amorphous indium gallium zinc oxide with an atomic ratio of In:Ga:Zn = 1:2:1, O atom (bonded to 1 In, 1 Ga and 2 Zn; 2.59 Å from the defect) at interstitial H (charge -1; as H on metal; nearest metals Ga at 1.6 Å, Zn at 2.6 Å, Ga at 2.8 Å, Zn at 2.9 Å and In at 3.0 Å)
functional: HSE06 on r2SCAN geometries
remark: such values missed their lab check; a learned potential made the glass; usually not the lowest form at this charge; includes a lasting rearrangement of the glass; the sign means little, as η is near 1
¹⁷O QCC (C_Q): 2.69 MHz

amorphous indium gallium zinc oxide with an atomic ratio of In:Ga:Zn = 1:1:2, O atom (bonded to 2 In and 1 Zn at 1.96 to 2.07 Å), pristine, quenched model 8
functional: HSE06 on r2SCAN geometries
remark: such values missed their lab check; a learned potential made the glass
¹⁷O QCC (C_Q): 4.03 MHz

amorphous indium gallium zinc oxide with an atomic ratio of In:Ga:Zn = 10:1:1, O atom (bonded to 3 In; 2.54 Å from the defect) at interstitial H (charge -1; as a hydroxyl; nearest metals In at 2.7 Å, In at 2.8 Å, In at 2.8 Å, In at 3.0 Å and In at 3.0 Å)
functional: HSE06 on r2SCAN geometries
remark: such values missed their lab check; a learned potential made the glass; metals trap two of the electrons, and in HSE06 such forms are almost never as stable as charge +1; includes a lasting rearrangement of the glass
¹⁷O QCC (C_Q): 5.37 MHz

amorphous indium gallium zinc oxide with an atomic ratio of In:Ga:Zn = 2:3:1, O atom (neighbours Ga at 1.85 Å (which has 5 O), In at 2.09 Å (4 O), In at 2.12 Å (6 O); 3.87 Å from the defect) at interstitial H (charge -1; as H on metal; nearest metals Ga at 1.6 Å, In at 2.0 Å, Zn at 3.0 Å, Ga at 3.1 Å and In at 3.5 Å)
functional: LAK on r2SCAN geometries
remark: such values missed their lab check; a learned potential made the glass; usually not the lowest form at this charge; includes a lasting rearrangement of the glass
¹⁷O QCC (C_Q): 4.45 MHz
asymmetry parameter of the nuclear quadrupole interaction: 0.46

gallium zinc oxide (amorphous, 1 Ga per 1 Zn), O atom (bonded to 2 Ga and 1 Zn; 3.30 Å from the defect) at interstitial H (charge +1; as a hydroxyl; nearest metals Zn at 2.3 Å, Ga at 2.3 Å, Zn at 2.4 Å, Ga at 2.6 Å and Ga at 2.6 Å)
functional: LAK on r2SCAN geometries
remark: such values missed their lab check; a learned potential made the glass
¹⁷O QCC (C_Q): 3.58 MHz

indium zinc oxide (amorphous, 5 In per 1 Zn), O atom (bonded to 2 In and 2 Zn; 3.54 Å from the defect) at an O vacancy with one H 3.4 Å away (charge -1; as H on metal; the missing O was bonded to 3 In and 1 Zn; the metals nearest to the vacant site are In at 1.7 Å, In at 2.0 Å, In at 2.4 Å, In at 2.5 Å and Zn at 3.7 Å)
functional: HSE06 on r2SCAN geometries
remark: such values missed their lab check; a learned potential made the glass; the structure isn't a minimum in HSE06; it may ionize in a larger cell; metals trap two of the electrons, and in HSE06 such forms are almost never as stable as charge +1
¹⁷O QCC (C_Q): -2.37 MHz

amorphous In-Ga-Zn oxide (In:Ga:Zn = 2:1:2), O atom (neighbours Ga at 1.86 Å (which has 5 O), Zn at 1.89 Å (5 O), Zn at 1.90 Å (4 O); 3.94 Å from the defect) at an O vacancy (charge +2; the missing O was bonded to 3 In and 1 Zn; nearest metals Zn at 2.0 Å, In at 2.2 Å, In at 2.6 Å, Zn at 2.8 Å and In at 3.2 Å)
functional: LAK on r2SCAN geometries
remark: such values missed their lab check; a learned potential made the glass
¹⁷O QCC (C_Q): 4.12 MHz
asymmetry parameter of the nuclear quadrupole interaction: 0.37

amorphous indium gallium zinc oxide with an atomic ratio of In:Ga:Zn = 4:1:1, O atom (bonded to 3 In and 1 Zn at 1.95 to 2.25 Å), pristine, quenched model 5
functional: r2SCAN
remark: such values missed their lab check; a learned potential made the glass
¹⁷O QCC (C_Q): 4.54 MHz
asymmetry parameter of the nuclear quadrupole interaction: 0.72

amorphous indium gallium zinc oxide with an atomic ratio of In:Ga:Zn = 4:2:3, O atom (bonded to 3 In; to 3 In and 1 Zn without the defect; 3.51 Å from the defect) at interstitial H (charge +1; as a hydroxyl; nearest metals In at 2.6 Å, In at 2.7 Å, In at 2.8 Å, In at 2.9 Å and Ga at 3.1 Å)
functional: HSE06 on r2SCAN geometries
remark: such values missed their lab check; a learned potential made the glass; the sign means little, as η is near 1
¹⁷O QCC (C_Q): 3.21 MHz

amorphous In-Ga-Zn oxide (In:Ga:Zn = 1:4:1), O atom (bonded to 2 In and 2 Ga at 1.89 to 2.47 Å), defect-free, quenched sample 4
functional: r2SCAN
remark: such values missed their lab check; a learned potential made the glass
¹⁷O QCC (C_Q): 1.78 MHz
asymmetry parameter of the nuclear quadrupole interaction: 0.41

amorphous indium gallium zinc oxide with an atomic ratio of In:Ga:Zn = 2:1:3, O atom (bonded to 3 In and 1 Zn; 2.87 Å from the defect) at an O vacancy (charge 0; the missing O was bonded to 3 In and 1 Zn; nearest metals In at 1.7 Å, Zn at 1.9 Å, In at 2.5 Å, In at 2.6 Å and In at 3.2 Å)
functional: r2SCAN
remark: such values missed their lab check; a learned potential made the glass; includes a lasting rearrangement of the glass; the sign means little, as η is near 1
¹⁷O QCC (C_Q): -2.41 MHz
asymmetry parameter of the nuclear quadrupole interaction: 0.95

amorphous indium gallium zinc oxide with an atomic ratio of In:Ga:Zn = 3:2:1, O atom (neighbours Ga at 1.82 Å (which has 4 O), Ga at 1.89 Å (4 O), In at 2.08 Å (5 O); 3.35 Å from the defect) at an O vacancy holding one H (charge +1; as H on metal; the missing O was bonded to 1 In and 2 Ga; nearest metals Ga at 1.7 Å, Ga at 2.1 Å, In at 2.5 Å, Ga at 3.0 Å and Zn at 3.6 Å)
functional: LAK on r2SCAN geometries
remark: such values missed their lab check; a learned potential made the glass
¹⁷O QCC (C_Q): 4.94 MHz
asymmetry parameter of the nuclear quadrupole interaction: 0.07

amorphous indium gallium zinc oxide with an atomic ratio of In:Ga:Zn = 3:1:2, O atom (neighbours Ga at 1.92 Å (which has 5 O), Zn at 2.07 Å (4 O), In at 2.12 Å (4 O), Zn at 2.25 Å (5 O); 3.31 Å from the defect) at an O vacancy (charge 0; the missing O was bonded to 3 In; nearest metals In at 1.9 Å, In at 1.9 Å, In at 2.3 Å, Zn at 3.5 Å and Zn at 3.5 Å)
functional: HSE06 on r2SCAN geometries
remark: such values missed their lab check; a learned potential made the glass; the sign means little, as η is near 1
¹⁷O QCC (C_Q): 3.51 MHz
asymmetry parameter of the nuclear quadrupole interaction: 0.90

amorphous In-Zn oxide (In:Zn = 1:3), O atom (bonded to 1 In and 4 Zn at 2.02 to 2.19 Å), defect-free, quenched sample 5
functional: HSE06 on r2SCAN geometries
remark: such values missed their lab check; a learned potential made the glass
¹⁷O QCC (C_Q): -3.10 MHz

indium zinc oxide (amorphous, 1 In per 5 Zn), O atom (bonded to 4 Zn at 1.92 to 2.02 Å), pristine, quenched model 5
functional: r2SCAN
remark: such values missed their lab check; a learned potential made the glass
¹⁷O QCC (C_Q): 1.53 MHz
asymmetry parameter of the nuclear quadrupole interaction: 0.20

gallium zinc oxide (amorphous, 1 Ga per 2 Zn), O atom (bonded to 1 Ga and 3 Zn; 3.42 Å from the defect) at an O vacancy holding one H (charge +1; as H on metal; the missing O was bonded to 1 Ga and 2 Zn; nearest metals Ga at 1.7 Å, Zn at 1.9 Å, Zn at 3.3 Å, Zn at 3.3 Å and Ga at 3.3 Å)
functional: LAK on r2SCAN geometries
remark: such values missed their lab check; a learned potential made the glass
¹⁷O QCC (C_Q): 3.50 MHz